{"compound": "Ba7ScHf6O20(OH)", "space_group": "P1", "method": "hybrid DFT (HSE06)", "theoretical band gap [eV]": 5.13}
{"compound": "WOI2", "space_group": "Pm", "method": "r²SCAN+rVV10", "theoretical band gap [eV]": 0.00}
{"compound": "Co2Ga3", "space_group": "P-4c2", "method": "DFT (r2SCAN)", "mean atomic volume [Å³/atom]": 13.5}
{"compound": "Sn2MoTe5", "space_group": "P-3m1", "method": "r²SCAN+rVV10", "formation energy per atom [eV/atom]": -0.14}
{"compound": "BiGeSe4", "space_group": "C2/m", "method": "r²SCAN+rVV10", "ρ_calc [g/cm³]": 5.59, "ΔE vs. competing phases [meV/atom]": 84, "crystal binding energy relative to isolated atoms [eV/atom]": 3.15, "DOS at E_F [per eV per atom]": 0.09}
{"compound": "Fe24BP11", "space_group": "P-62m", "method": "DFT (r2SCAN)", "ρ_calc [g/cm³]": 7.20, "ΔE vs. competing phases [meV/atom]": 29, "crystal binding energy relative to isolated atoms [eV/atom]": 4.61, "DOS at E_F [per eV per atom]": 0.35}
{"compound": "MoAgAsS", "space_group": "P63mc", "method": "DFT (r2SCAN)", "ρ_calc [g/cm³]": 6.83, "ΔE vs. competing phases [meV/atom]": 61, "crystal binding energy relative to isolated atoms [eV/atom]": 3.99}
{"compound": "AgBi2SbO6", "space_group": "Pm", "method": "r²SCAN+rVV10", "formation energy per atom [eV/atom]": -1.30}
{"compound": "Mg4Ni2GeO8(110) surface", "space_group": "I4/mmm", "method": "DFT (r2SCAN)", "E_surf [J/m²]": 1.07}
{"compound": "TiMnH(103) surface", "space_group": "P4/mmm", "method": "DFT (r2SCAN)", "E_surf [J/m²]": 1.80}
{"compound": "Co6CuP4", "space_group": "P-6m2", "method": "DFT (r2SCAN)", "mean atomic volume [Å³/atom]": 10.9}
{"compound": "MgTi2O4", "space_group": "I41/a", "method": "r²SCAN+U", "E(trial's own order) − E(lowest order found, collinear or not) [meV per magnetic atom]": 0.0, "energy gain of noncollinear order at fixed geometry [meV per magnetic atom]": 0.0, "energy gain of noncollinear order over the lowest collinear state [meV per magnetic atom]": 0.0, "energy lowering from the most stable planar or collinear to a non-coplanar spin structure [meV per magnetic atom]": 0.0, "E_FM − E_min (minimum over collinear and non-collinear orders) [meV per magnetic atom]": 10, "net magnetization after relaxing the spin orientations [T]": 0.00}
{"compound": "LaNi2As2", "space_group": "I4/mmm", "method": "DFT (r2SCAN)", "formation energy per atom [eV/atom]": -0.90}
{"compound": "Nb4In5Sn3", "space_group": "Amm2", "method": "DFT (r2SCAN)", "magnetic moment per atom [Bohr magnetons per atom]": 0.00}
{"compound": "SrRu4O12", "space_group": "Im-3", "method": "DFT (r2SCAN)", "ρ_calc [g/cm³]": 5.62, "ΔE vs. competing phases [meV/atom]": 162, "crystal binding energy relative to isolated atoms [eV/atom]": 4.74, "DOS at E_F [per eV per atom]": 0.26}
{"compound": "FeCoAg2", "space_group": "I4/mmm", "method": "DFT (r2SCAN)", "remark": "the magnetic order is undecided", "magnetic moment per atom [Bohr magnetons per atom]": 1.26}